Calculated properties

Calculations on a surface O atom (bonded to H and Hf, and to Zr of the adsorbate; 1.5 Å below the adsorbate-free surface's top heavy atom) beside the adsorbed product of the step O-H* + ZrCl4 → O-ZrCl3* + HCl on amorphous HfO2 with 6.7 OH per nm² (coverage 0.84 per nm²) with r²SCAN on r²SCAN+rVV10 geometries (remark: one small patch, and a learned potential made the glass; the product may have lower forms) yield a net Bader charge of the oxygen atom in the ground state of -1.31 e and a Q_Bader of O (final state, incl. core-hole charge) of -0.81 e.